{"formula": "bare α-Al2O3(0001)", "case": "surface Al atom (bonded to 3 O, and to O of the adsorbate; 0.3 Å above the adsorbate-free surface's top heavy atom) beside intact adsorbed MoOCl4, coverage 0.73 per nm²", "xc": "HSE06 ΔSCF on r2SCAN+rVV10 geometries", "remark": "its lab check passed, but had no case like this; partly dissociated, with a bond stretched by over 18%; its calibration, in a metal, may not carry over; a bond of the surface opens", "Al 2p3/2 binding energy (referenced to the vacuum level of the adsorbate-free surface, calibrated to one measured line) [eV]": 78.79}